Simulation summary

## Fe5Ni3 (space group Cmmm)
WC results
net magnetization: 1.80 μB per atom
measured: Fe0.625Ni0.375 (alloy): saturation moment per atom 1.914 μB (2 K, mean moment, mainly fcc)

## Tl2ReBr6 (space group C2/m)
SCAN results
remark: not the ground state
net magnetization: 0.33 μB per atom

## CuGdO3 (space group Pnma), (100) surface plane, 12.5 Å film
r2SCAN meta-GGA results
net magnetization: 1.40 μB per atom

## perovskite RuYO3, (001) surface plane, 5.1 Å film
HSEsol results
net magnetization: 0.60 μB per atom